Simulation summary

YB6 (space group Pm-3m) by r2SCAN → electronic density of states near the Fermi level (within about 0.4 eV) 0.116 states/eV per atom
TiCoGa5 (space group P4/mmm), W_{Ti}, 1 of 4 replaced by LDA → electronic density of states near the Fermi level (within about 0.4 eV) 0.522 states/eV per atom
ordered InSe0.5S0.5 (space group P4/mmm) by SCAN → electronic density of states near the Fermi level (within about 0.4 eV) 0.423 states/eV per atom
TaSi2C3 (space group P3m1), Sb substituting for Ta, 1 in 4 by PBE → electronic density of states near the Fermi level (within about 0.4 eV) 0.317 states/eV per atom
vanadium disilicide (space group P3_112), neutral Vac_{Si}, supercell size: 27 atoms by PBE → electronic density of states near the Fermi level (within about 0.4 eV) 0.510 states/eV per atom
ordered WReS3.5Se0.5 (space group Pm) by LDA → electronic density of states near the Fermi level (within about 0.4 eV) 0.388 states/eV per atom
C14 Laves phase TiFe2 (space group P6_3/mmc), Mn_{Ti}, 25% Mn doping by PBEsol → electronic density of states near the Fermi level (within about 0.4 eV) 1.214 states/eV per atom, electron spin polarization in an energy window around EF -5.56 %, total spin moment per cell 11.36 μ_B, maximum local spin moment 2.975 μ_B
SnSiGe2 (space group P3m1), under +2% of biaxial strain in the (0001) plane by r2SCAN → electronic density of states near the Fermi level (within about 0.4 eV) 0.071 states/eV per atom
RhAl5 (space group Amm2) by PBEsol → electronic density of states near the Fermi level (within about 0.4 eV) 0.384 states/eV per atom
Co4NiSi10 (space group P-1), Ir substituting for Co (site 2 of 2), 1 in 8 by r2SCAN+rVV10 → electronic density of states near the Fermi level (within about 0.4 eV) 0.270 states/eV per atom
AgCuAl (space group Imm2) by LDA → electronic density of states near the Fermi level (within about 0.4 eV) 0.227 states/eV per atom
Ta3AlC2 (space group P6_3/mmc) by PBEsol → electronic density of states near the Fermi level (within about 0.4 eV) 0.198 states/eV per atom
Ti2NbMoAl12 (space group Pmmm), Ge_{Al} (site 5 of 6), 1 of 24 replaced by PBEsol → electronic density of states near the Fermi level (within about 0.4 eV) 0.301 states/eV per atom
TaW2C3 (space group P-6m2), neutral V_{W}, supercell size: 24 atoms by r2SCAN → electronic density of states near the Fermi level (within about 0.4 eV) 0.352 states/eV per atom
YSc3B8 (space group P6/mmm), S_{B} (site 1 of 2), 1 of 16 replaced by LDA → electronic density of states near the Fermi level (within about 0.4 eV) 0.285 states/eV per atom
Si3CGe2 (space group Imm2), Ga_{Si} (next to 2 C), (001) biaxial strain ε∥ = +1.6% (ordered-cell indexing), 6.67% Ga by LDA → electronic density of states near the Fermi level (within about 0.4 eV) 0.095 states/eV per atom
platinum by rSCAN (remark: doubtful) → electronic density of states near the Fermi level (within about 0.4 eV) 1.513 states/eV per atom
delta-molybdenum mononitride (space group P6_3mc) by r2SCAN → electronic density of states near the Fermi level (within about 0.4 eV) 0.360 states/eV per atom
ZrCuSiAs (space group P4/nmm) by r2SCAN → electronic density of states near the Fermi level (within about 0.4 eV) 0.168 states/eV per atom
TiMoS2Se2 (space group P3m1) by LDA → electronic density of states near the Fermi level (within about 0.4 eV) 0.308 states/eV per atom
InGaNAs (space group P3m1), neutral Cu_{i}, supercell size: 36 atoms by PBEsol → electronic density of states near the Fermi level (within about 0.4 eV) 0.099 states/eV per atom
Mg2Ni3Ga (space group R-3m) by vdW-DF-cx → electronic density of states near the Fermi level (within about 0.4 eV) 0.552 states/eV per atom
CuAl4 (space group Immm), neutral V_{Al} (next to 8 Al and 4 Cu), supercell size: 35 atoms by optB88-vdW → electronic density of states near the Fermi level (within about 0.4 eV) 0.380 states/eV per atom
Pt3TeSe5 (space group P3m1), Sb_{Se} (site 3 of 5), 1 of 20 replaced by PBE+D3(BJ) → electronic density of states near the Fermi level (within about 0.4 eV) 0.312 states/eV per atom
Heusler TiAlRu2 (space group Fm-3m) by BLYP (remark: doubtful) → electronic density of states near the Fermi level (within about 0.4 eV) 0.723 states/eV per atom
rock-salt LaAs (space group Fm-3m) by PW91 → electronic density of states near the Fermi level (within about 0.4 eV) 0.148 states/eV per atom
Cu3SSe2 (space group Cmcm), Cl_{Se}, 1 of 12 replaced by PBEsol → electronic density of states near the Fermi level (within about 0.4 eV) 0.443 states/eV per atom
ZrSnTe4 (space group P3m1), neutral Te vacancy (site 1 of 4), 24-atom cell by PBE+D3(BJ) → electronic density of states near the Fermi level (within about 0.4 eV) 0.583 states/eV per atom
Si4Ge3C (space group P-43m), neutral V_{Ge}, supercell size: 32 atoms by GFN1-xTB (tight binding) → electronic density of states near the Fermi level (within about 0.4 eV) 0.300 states/eV per atom
Fe2NiB3 (space group Cmcm) by r2SCAN+rVV10 → electronic density of states near the Fermi level (within about 0.4 eV) 0.363 states/eV per atom, electron spin polarization in an energy window around EF -23.33 %, maximum local spin moment 2.085 μ_B
ZrMoS4 (space group P-6m2) by PBE+D3(BJ) → electronic density of states near the Fermi level (within about 0.4 eV) 0.184 states/eV per atom
Pd3NiGe2Si2 (space group Pm) by PBEsol → electronic density of states near the Fermi level (within about 0.4 eV) 0.281 states/eV per atom